Calculated properties

Calculations on rhombohedral Y₂V₂Co₁₅ (R3̄m) with r2SCAN yield a V–V nearest-neighbor distance of 2.25 angstrom, a Co–Co nearest-neighbor distance of 2.38 angstrom and a nearest-neighbour Y–Co distance of 2.94 angstrom.
With HSE06, we obtain for hexagonal La₃CoWO₆S₃ (P6₃/m) a theoretical electronic band gap of 1.97 eV.
Calculations on hexagonal Mg₁₅Sn (P6̄m2) with r2SCAN yield a σ_abs/V for a small spherical nanoparticle in water at λ = 400–700 nm of 5.3 μm²/μm³ and a σ_abs/V for a small spherical nanoparticle in water at λ = 700–1350 nm of 1.3 μm²/μm³.
With r2SCAN, we obtain for rhombohedral ordered Cd₀.₅Zn₀.₅In₂O₄ (R3m) a theoretical minimum direct band gap of 0.98 eV.
Calculations on RbAg3Cd(CN)6 (P312) with r2SCAN yield a theoretical electronic band gap of 2.90 eV.
Calculations on rhombohedral Pm₆WO₁₂ (R3̄) with r2SCAN yield an effective mass of electrons of 9.40 mₑ.
Calculations on monoclinic CuSnTe₂ (P2/m) with r²SCAN+rVV10 yield a σ_abs/V for a small spherical nanoparticle in water at λ = 400–700 nm of 11 μm²/μm³ and a σ_abs/V for a small spherical nanoparticle in water at λ = 700–1350 nm of 5.7 μm²/μm³.
With r²SCAN+rVV10, we obtain for triclinic C₈H₁₀F₃N₃O₄ (P1) a mean atomic volume of 9.1 Å3/atom.